Simulation summary

At the DFT-PBEsol level, LaNiSb in P63/mmc (r2SCAN structure) shows a ρλ along the a axis at constant λ of 29.7 ×10⁻¹⁶ Ω m², a ρ₀λ product along c (constant mean free path approximation) of 73.3 ×10⁻¹⁶ Ω m² and a ρ×λ figure of merit (constant mean free path, from the isotropic average of the conductivity tensor) of 37.0 ×10⁻¹⁶ Ω m².